Simulation summary

formula, case, functional, remark, electronic energy change on forming the intermediate adduct from the isolated reactants [kJ mol⁻¹], electronic energy of the post-reaction complex with respect to the separated reactants [kJ mol⁻¹]
"aqueous GeH2(SiH3)-OH + F⁻ reaction (Ge–O cleavage, SiGe cluster model)", "3 further explicit waters, etchant at 1 mol/L, associative path", ωB97M-V/SMD//B3LYP-D4, this method missed its lab check, -25.6, 28.6